compound	space group	system	method	surface energy [J/m2]
NiRuTe4	P21/c	(001) surface	r2SCAN+rVV10	0.80
V5B6	No. 65	(081) slab	DFT (r2SCAN)	3.59
B5C2N5	P2/c	(001) surface	DFT (r2SCAN)	0.05
hexagonal Y3Ge5	No. 190	(11-22) slab	DFT (r2SCAN)	0.89
YMg5Zn14O(OH)20F19	P1	(110) surface	DFT (r2SCAN)	0.69
BaTbCuSeS2	Pnma	(012) surface	DFT (r2SCAN)	0.63
Al4ScY3O12	No. 6	(001) slab	DFT (r2SCAN)	1.79
Co2GeSi	P21	(021) surface, no spin	DFT (r2SCAN)	1.79